{"compound": "trifluoroacetylacetone (enol) adsorbed on Si(100)-(2×1), with one Cl on each dimer atom", "system": "coverage 0.85 per nm², intact", "method": "r2SCAN+rVV10", "adsorbate net charge from Bader analysis [e]": -0.01, "E_vac(after adsorption) − E_vac(before adsorption) [eV]": -0.06}
{"compound": "BN(C(CH3)(NCH3))(CH3)(ads) on Ru(10-11)", "method": "rev-vdW-DF2", "q_ads (Bader) [e]": -0.07, "work function change upon adsorption at one adsorbate per 0.93 nm² [eV]": -1.62, "top harmonic vibrational frequency of the adsorbed species [cm⁻¹]": 3061}